DFT results

| formula | symmetry | theory | result |
|---|---|---|---|
| ThCo2Ga3 | P6/mmm | r2SCAN | volume per atom 16 A^3/atom |
| strontium orthoborate (Sr3(BO3)2) | R-3c | HSE06 | calculated direct gap Eg^dir 6.32 eV |